First-principles data

| Formula | Space group | System | Theory | Remark | Result |
|---|---|---|---|---|---|
| W2MoReS8 | Imm2 | - | r²SCAN+rVV10 | - | density of states within about 0.4 eV of the Fermi level 0.232 states/eV per atom |
| Zn7Pd | Fm-3m | magnesium atom occupying a zinc lattice site (next to 12 Zn), substituted fraction x = 1/28 | r²SCAN+SOC | - | density of states within about 0.4 eV of the Fermi level 0.239 states/eV per atom |
| Ni4IrCa2Sb3 | C222 | - | GAM | doubtful: it relaxed to a cell whose proportions differ from the given one's by over 8% | density of states within about 0.4 eV of the Fermi level 0.847 states/eV per atom |
| SnNb4C2P | P-6m2 | bismuth atom occupying a tin lattice site, substituted fraction x = 1/4 | MS1 | - | density of states within about 0.4 eV of the Fermi level 0.422 states/eV per atom |
| ordered W0.5Mo0.5STe | P21/m | iodine atom occupying a sulfur lattice site (next to 3 W), substituted fraction x = 1/8 | HISS | - | density of states within about 0.4 eV of the Fermi level 0.221 states/eV per atom |
| Zn5Rh5Sr2 | Pmmm | - | SOGGA11 | - | density of states within about 0.4 eV of the Fermi level 0.608 states/eV per atom |
| cubic Al3Ti | - | tungsten atom occupying a titanium lattice site, doped with 6.25% tungsten | PBEsol | - | density of states within about 0.4 eV of the Fermi level 0.559 states/eV per atom |
| TaNb5Co7 | R3m | Sn substituting for Nb (site 5 of 5), 20% Sn | HSE06 | doubtful: the cell isn't fully relaxed | density of states within about 0.4 eV of the Fermi level 0.546 states/eV per atom; spin polarisation near the Fermi level -3.40 %; net spin moment of the cell 15.08 μB; largest spin moment on one atom 2.138 μB |